With PBEsol+DMFT, we obtain for the point defect Ni_Fe in Cr6FeMn in P4/mmm, tetragonal (1 in every 4 substituted) a largest screened d-shell local moment in the paramagnetic phase of 1.681 μ_B and a maximum equal-time d-shell moment of 2.503 μ_B.

With PBEsol+DMFT, we obtain for CrNiPt2 in I-4m2, tetragonal a largest screened d-shell local moment in the paramagnetic phase of 2.460 μ_B and a maximum equal-time d-shell moment of 3.055 μ_B.

Calculations on the (001) surface of Fe3Co2 in I4/mmm (7.0 Å film) with PBEsol+DMFT yield a largest screened d-shell local moment in the paramagnetic phase of 2.735 μ_B and a maximum equal-time d-shell moment of 2.878 μ_B.

Calculations on BaGaMnPd in Cm, monoclinic with PBEsol+DMFT yield a largest screened d-shell local moment in the paramagnetic phase of 3.626 μ_B and a maximum equal-time d-shell moment of 3.732 μ_B.

Calculations on the neutral point defect Mn_Au in Au2GaMn in Fm-3m, cubic (calculated in a cell of 32 atoms) with PBEsol+DMFT yield a largest screened d-shell local moment in the paramagnetic phase of 3.809 μ_B and a maximum equal-time d-shell moment of 3.899 μ_B.

Calculations on the point defect Se_O (4-fold site) in AgIrNi2O6 in R3, rhombohedral (1 in every 24 substituted) with PBEsol+DMFT yield a largest screened d-shell local moment in the paramagnetic phase of 1.674 μ_B and a maximum equal-time d-shell moment of 1.835 μ_B.

With PBEsol+DMFT, we obtain for the (100) surface of RhCo in I41/amd (3.6 Å film) a largest screened d-shell local moment in the paramagnetic phase of 1.575 μ_B and a maximum equal-time d-shell moment of 1.897 μ_B.

Calculations on Br substituting for B (3-fold site) in Ti3B4 in Immm (12.5% Br) with PBEsol+DMFT yield a largest screened d-shell local moment in the paramagnetic phase of 0.042 μ_B and a maximum equal-time d-shell moment of 1.595 μ_B.

With PBEsol+DMFT, we obtain for Ni2Se3 in R-3c, rhombohedral a largest screened d-shell local moment in the paramagnetic phase of 0.107 μ_B, a maximum equal-time d-shell moment of 1.084 μ_B and a quasiparticle mass enhancement 1/Z of 1.247.

Calculations on L21 AlCu2Mn with PBEsol+DMFT yield a largest screened d-shell local moment in the paramagnetic phase of 3.334 μ_B and a maximum equal-time d-shell moment of 3.507 μ_B.

Calculations on the point defect Pd_Al in double perovskite AlO6Sr2Ta (1 in every 4 substituted) with PBEsol+DMFT yield a largest screened d-shell local moment in the paramagnetic phase of 0.531 μ_B and a maximum equal-time d-shell moment of 1.208 μ_B.

Calculations on CoMg2RuSb2 in C2/c, monoclinic with PBEsol+DMFT yield a largest screened d-shell local moment in the paramagnetic phase of 0.374 μ_B and a maximum equal-time d-shell moment of 1.389 μ_B.